With r2SCAN+rVV10, we obtain for a (110)-oriented surface of TlIn7P8S32 (P-4, tetragonal) a semilocal electron affinity of 4.80 eV and a semilocal ionisation energy of 6.81 eV. Calculations on CdIn2GeN4 (Pmn21, orthorhombic) with DFT-r2SCAN yield a volume of 14.3 Å³/atom. With r2SCAN+rVV10, we obtain for Gd5IrTe4 (I4/m, tetragonal) a bulk modulus of 56 GPa. With DFT-r2SCAN, we obtain for neutral Va_N in MnPaU3N8 (I4mm, tetragonal) (N-rich) a defect formation energy of 0.63 eV.